Calculated properties

At the DFT (r2SCAN) level, Ba2VN3 (Cmce) shows a ratio of bulk modulus to shear modulus of 2.40, a compressional wave velocity of 4.76 km/s, a sound velocity vT (shear mode) of 2.47 km/s, a vm of 2.76 km/s, a ΘD of 311 K and a minimum lattice thermal conductivity of 0.77 W/m-K. According to DFT (r2SCAN), La2Ru2Ge (C2/c) (remark: metallic, and in good metals electrons carry most of the heat) has a ratio of bulk modulus to shear modulus of 4.43, a compressional wave velocity of 3.83 km/s, a sound velocity vT (shear mode) of 1.60 km/s, a vm of 1.80 km/s, a ΘD of 192 K and a minimum lattice thermal conductivity of 0.50 W/m-K.